Calculated properties

[DFT (PBE)] PdSn2 (Fm-3m): mass density = 8.12 g/cm3, energy relative to competing phases = -18 meV per atom, E_coh = 3.73 eV per atom, DOS at EF = 0.40 per eV per atom
[r2SCAN meta-GGA] AgCdVO4 (Cm): mass density = 5.79 g/cm3, energy relative to competing phases = 48 meV per atom, E_coh = 4.57 eV per atom
[r2SCAN+rVV10] TlMgVO4 (Pnma): mean atomic volume = 13.8 Å³/atom
[r2SCAN+rVV10] CaLa₃ON₃ (I4̄3m, cubic): computed minimum direct band gap = 0.88 eV
[DFT (PBEsol)] LiRuCuSi (F4̄3m, cubic): mass density = 7.22 g/cm3, DOS at EF = 0.37 per eV per atom
[optB86b-vdW] SnO (Pmc21): energy relative to competing phases = 72 meV per atom
[r2SCAN meta-GGA] PaRhGa₂ (Cmcm, orthorhombic): smallest principal plasma frequency = 1.38 eV, largest principal value of the plasma frequency tensor = 1.95 eV, root-mean-square band velocity at EF = 2.54 10⁵ m/s, ρλ = 42.0 10⁻¹⁶ Ω m², ρλ along the best axis = 34.7 10⁻¹⁶ Ω m², ρλ along the worst axis = 59.4 10⁻¹⁶ Ω m²
[at 0 K, r2SCAN] 24R-SiC (R3m): maximum rij^S = 0.35 pm/V, maximum clamped n³r/ε (ε along the applied field) = 0.60 pm/V, maximum clamped electro-optic figure of merit n³r = 6.1 pm/V